Computed values

Cd4HgSeTe4(010) surface in Cm, No. 8, 9.1 Å film by TM => EA 3.97 eV
cubic barium zirconate in Pm-3m, No. 221, Ca substituting for Ba, 1 in 7 by PBEsol => calculated largest spacing between adjacent energy levels near the Fermi level 3.228 eV, calculated E_LUMO − E_HOMO 3.228 eV; vs experiment: undoped BaZrO3 (cubic perovskite, Pm-3m): band gap = 5.3 eV
Ga2Al2P3As in Pm, neutral P vacancy (site 3 of 3), 32-atom cell, from the pure elements by PBEsol => defect formation energy 3.66 eV
Ca4FeO5 in I4/m, No. 87 by HSE06 => net magnetization 0.40 Bohr magnetons per atom